Computed values

Q: What does rev-vdW-DF2 give for the band of the Si-O stretch of O bonded to Hf and Si (mixed with the Hf-O stretch of O bonded to Hf and Si; one mode per cell) at the reacting site after the step O-HfBr3* + H → O-HfBr2* + HBr (earlier: HfBr4 binds at O-H and loses Br as HBr) on (101) surface of α-cristobalite SiO2 with 4.9 Q³ silanols/nm² (1.6 nm² per periodic cell) (remark: such values missed their lab check in r2SCAN+rVV10; the product may have lower forms)?
A: The ω_harm is 999 1/cm.